First-principles data

crystal & symmetry & system & method & d(Hf–C) of the most stretched bond at shear strain γ = 17.5% [angstrom] \\
\hline
hafnium carbide (HfC) & #225 & fully relaxed (111)[11-2] shear deformation & r²SCAN & 2.442 \\